First-principles data

When anti-CdI2-type Ti2O (r2SCAN structure) is calculated with DFT-PBEsol, the average carrier speed at the Fermi level is 4.42 ×10⁵ m/s.
When ScPtP (Pnma, no. 62) (r2SCAN structure, axes b < a < c) is calculated with DFT-PBEsol, the average carrier speed at the Fermi level is 3.78 ×10⁵ m/s.
When Sc3RuC4 (Immm, no. 71) (r2SCAN structure, axes a < b < c) is calculated with DFT-HSE06 (remark: the lattice has imaginary phonons at 295 K in one or more functionals), the average carrier speed at the Fermi level is 4.54 ×10⁵ m/s.
When MoAl4 (Cm, no. 8) (r2SCAN structure, axes c < a < b) is calculated with r2SCAN with spin–orbit coupling, the average carrier speed at the Fermi level is 3.05 ×10⁵ m/s.